First-principles data

barium fluoride (BaF2) in #225, fluorite structure, uniaxial tension along [111], all other stress components relaxed by DFT-r2SCAN -> shortest Ba-F distance (among the unstrained crystal's neighbours, at the highest stress) 2.66 Å, longest Ba-F distance (among the unstrained crystal's neighbours, at the highest stress) 3.07 Å, shortest F-F distance (among the unstrained crystal's neighbours, at the highest stress) 3.18 Å, longest F-F distance (among the unstrained crystal's neighbours, at the highest stress) 3.21 Å